Calculated properties

Calculations on Y3LuGa3B (space group Cm, No. 8) with r2SCAN (remark: doubtful: the cell and its end members may not have kept one structure) yield an enthalpy of mixing ΔH_mix from the Cm end members Y3LuB4 and Y3LuGa4 of 132.5 meV per atom.